First-principles data

Formula	Symmetry	Case	Functional	Result
YCo3B2	P6/mmm	-	AM05	D(E) averaged from about 0.2 eV below to about 0.2 eV above EF 0.558 states/eV per atom
HfZrW4	F-43m	+4.5% biaxial strain in the (001) plane, other dimensions held	PBE	D(E) averaged from about 0.2 eV below to about 0.2 eV above EF 0.455 states/eV per atom; strain energy 101.6 meV/atom; half-trace of the in-plane stress tensor (compression negative) 17.68 GPa
Ti5CN4	R-3m	-	r2SCAN	D(E) averaged from about 0.2 eV below to about 0.2 eV above EF 0.386 states/eV per atom
Re2SSe2Te	P3m1	-	rSCAN	D(E) averaged from about 0.2 eV below to about 0.2 eV above EF 0.749 states/eV per atom